{"compound": "polar orthorhombic (Pca21) ZrO2 with Ti on 12.5% of the cation sites", "system": "(001) film, -2% biaxial strain, one Zr28Ti4O64 SQS", "method": "r2SCAN+rVV10", "average Bader charge of Ti [e]": 2.35, "average Bader charge of Zr [e]": 2.68, "average Bader charge of O [e]": -1.32}
{"compound": "orthorhombic antipolar ZrO2 (space group No. 61, Pbca) containing titanium on 6.25% of its cation sites", "system": "on a (001) polar-phase template at +2% epitaxial strain, in its own energetically favored orientation, one Zr30Ti2O64 quasirandom configuration", "method": "r2SCAN+rVV10", "average Bader charge of Ti [e]": 2.35, "average Bader charge of Zr [e]": 2.69, "average Bader charge of O [e]": -1.33}
{"compound": "monoclinic P21/c HfO2 doped with 6.25% Ti on the cation sites", "system": "on a (001) polar-phase template at 0% epitaxial strain, in its own energetically favored orientation, one Hf30Ti2O64 quasirandom configuration", "method": "r2SCAN+rVV10", "average Bader charge of Ti [e]": 2.35, "average Bader charge of Hf [e]": 2.72, "average Bader charge of O [e]": -1.35}
{"compound": "orthorhombic antipolar Hf0.5Zr0.5O2 (space group No. 61, Pbca) containing titanium on 6.25% of its cation sites", "system": "on a (111) polar-phase template at -1% epitaxial strain, in its own energetically favored orientation, one Hf15Zr15Ti2O64 quasirandom configuration", "method": "r2SCAN+rVV10", "average Bader charge of Ti [e]": 2.36, "average Bader charge of Hf [e]": 2.73, "average Bader charge of Zr [e]": 2.69, "average Bader charge of O [e]": -1.34}